Calculated properties

According to r2SCAN+rVV10, charge-compensated Tb-doped tetragonal ZrO₂ (P42/nmc) with Tb on 6.25% of cation sites and vacancies on 1.56% of O sites (stress-free, one quasi-random Zr30Tb2O63 cell) has an effective coordination number around Tb of 7.8, a mean bond length around Tb of 2.333 angstrom, an effective coordination number around Zr of 6.8, a mean bond length around Zr of 2.158 angstrom, an effective coordination number around O of 3.4 and a mean bond length around O of 2.167 angstrom.